Computed values

With PET-OMAD-S+D3(BJ) (machine-learned potential), we obtain for In2P2S2Te3Se3 (space group P1) (remark: doubtful: it relaxed to a cell whose proportions differ from the given one's by over 8%) a bulk elastic modulus of 28 GPa.
With DFT-PBEsol, we obtain for Na2LaO6I (space group R-3) a bulk elastic modulus of 93 GPa.
Calculations on TaCo2Al (space group P4/mmm) with hybrid DFT (HSE06) yield a bulk elastic modulus of 224 GPa.
With DFT-PBEsol, we obtain for barium gallate (space group Fd-3m) a bulk elastic modulus of 135 GPa.
Calculations on AlIn3P2AsSb (space group P1) with PET-OMat-S (machine-learned potential) yield a bulk elastic modulus of 53 GPa.
Calculations on Bi2Br4ICl (space group Cm) with rVV10 yield a bulk elastic modulus of 14 GPa.
With PET-OMat-S (machine-learned potential), we obtain for CuSbTe (space group C2/c) a bulk elastic modulus of 31 GPa.
With PET-MAD-S 1.6+D3(BJ) (machine-learned potential), we obtain for BeCd2Hg3Te6 (space group P3m1) a bulk elastic modulus of 43 GPa.
Calculations on Ca4AgZn (space group P4/mmm) with PET-OMat-S (machine-learned potential) yield a bulk elastic modulus of 24 GPa.
Calculations on Hf2W3CN4 (space group P3m1) with PET-OMat-S (machine-learned potential) yield a bulk elastic modulus of 318 GPa.
Calculations on Zr3Ir6FeCo2 (space group C2/m) with DFT (r2SCAN) (remark: not the ground state; doubtful: it relaxed to a cell whose proportions differ from the given one's by over 8%) yield a bulk elastic modulus of 227 GPa.
With Stillinger-Weber (force field), we obtain for CdHg2ZnTeS3 (space group Amm2) a bulk elastic modulus of 65 GPa.
With DFT-PBEsol, we obtain for Ta3NbW2Mo2 (space group Pmm2) a bulk elastic modulus of 251 GPa.
With DFT-PBEsol, we obtain for Cs2SrSn2SeS3 (space group Cm) a bulk elastic modulus of 23 GPa.
Calculations on W2Ag2CuAl3 (space group P4mm) with DFT-PBEsol yield a bulk elastic modulus of 164 GPa.
With DFT-PBEsol, we obtain for HfZrSnC (space group P-6m2) a bulk elastic modulus of 144 GPa.
With MACE-MPA-0 (machine-learned potential), we obtain for SrAg2Au (space group R3m) a bulk elastic modulus of 39 GPa.
Calculations on Sr3STe2 (space group I4/mmm) with PET-OMat-S (machine-learned potential) yield a bulk elastic modulus of 35 GPa.
Calculations on YIn2Sc3O6 (space group C2/m) with MACE-MPA-0 (machine-learned potential) yield a bulk elastic modulus of 97 GPa.
Calculations on Ta2WMoC2 (space group Pm) with DFT-PBEsol yield a bulk elastic modulus of 289 GPa.
Calculations on In4GaAl3P8 (space group P-4m2) with DFT-PBEsol yield a bulk elastic modulus of 76 GPa.
Calculations on Hg2AsI2 (space group P-1) with HSE06+D3(BJ) yield a bulk elastic modulus of 19 GPa.
With PET-OMat-S+D3(BJ) (machine-learned potential), we obtain for Ba2SrCaSe4 (space group Cmmm) a bulk elastic modulus of 42 GPa.
Calculations on MgBe2Zn2Se5 (space group R3m) with PET-OMAD-S (machine-learned potential) yield a bulk elastic modulus of 63 GPa.
With DFT-PBEsol, we obtain for RbCsAg3AuP2 (space group Cm) a bulk elastic modulus of 33 GPa.
Calculations on ScAl2Si (space group Cmcm) with PET-MAD-S 1.6 (machine-learned potential) yield a bulk elastic modulus of 90 GPa.
With DFT (LDA), we obtain for SiGeS4 (space group P21) a bulk elastic modulus of 21 GPa.
With PET-OMAD-S+D3(BJ) (machine-learned potential), we obtain for Cd2Ga2S5 (space group P-3m1) a bulk elastic modulus of 53 GPa.
With DFT-PBEsol, we obtain for Rb2MgCdF6 (space group Fm-3m) a bulk elastic modulus of 67 GPa.
Calculations on Mo2IrRh (space group Cmmm) with DFT-PBEsol yield a bulk elastic modulus of 319 GPa.
Calculations on Pb4HgS3Se2 (space group I4mm) with MACE-MPA-0 (machine-learned potential) yield a bulk elastic modulus of 40 GPa.
With hybrid DFT (HSE06), we obtain for Ba2LaZrO6 (space group C2/m) a bulk elastic modulus of 103 GPa.